Task: estimate the r2SCAN result for the H-O interstitial pair in cobalt (Fm-3m) (periodic simulation cell of 108 sites) (remark: not checked against measurements; r2SCAN overstates cobalt's moment; only an order of magnitude, with no vibrational entropy).
Answer: log10 of the equilibrium pairing constant (the pairs' concentration over the product of the lone atoms', all per host atom, in dilute solution at 100 °C) 1.6 and log10 of the equilibrium pairing constant (the pairs' concentration over the product of the lone atoms', all per host atom, in dilute solution at 400 °C) 1.4

Q: What does RPBE on rescaled r²SCAN geometries give for interstitial O paired with Cl sitting off-centre in the Al vacancy in copper dialuminide (I4/mcm) (θ phase, 96-atom host supercell) (remark: not checked against measurements; the lone Cl has another site of nearly the same energy; may include binding to the vacancy beside Cl; only an order of magnitude, with no vibrational entropy)?
A: The log10 of the equilibrium pairing constant (the pairs' concentration over the product of the lone atoms', all per host atom, in dilute solution at 100 °C) is 4.8 and the log10 of the equilibrium pairing constant (the pairs' concentration over the product of the lone atoms', all per host atom, in dilute solution at 400 °C) is 2.9.

Q: What does RPBE on rescaled r²SCAN geometries give for the substitutional-interstitial W-O pair (W on the Al site) in aluminum (Fm-3m) (periodic simulation cell of 108 sites) (remark: not checked against measurements; may not be converged with the k-mesh; only an order of magnitude, with no vibrational entropy)?
A: The log10 of the equilibrium pairing constant (the pairs' concentration over the product of the lone atoms', all per host atom, in dilute solution at 100 °C) is 1.7 and the log10 of the equilibrium pairing constant (the pairs' concentration over the product of the lone atoms', all per host atom, in dilute solution at 400 °C) is 1.5.

Q: What does r2SCAN give for the substitutional-interstitial Ni-C pair (Ni on the Mo site) in molybdenum (Im-3m) (periodic simulation cell of 108 sites) (remark: not checked against measurements; the interaction reaches far, so further shells and periodic images may matter; only an order of magnitude, with no vibrational entropy)?
A: The log10 of the equilibrium pairing constant (the pairs' concentration over the product of the lone atoms', all per host atom, in dilute solution at 100 °C) is 16.0 and the log10 of the equilibrium pairing constant (the pairs' concentration over the product of the lone atoms', all per host atom, in dilute solution at 400 °C) is 9.0.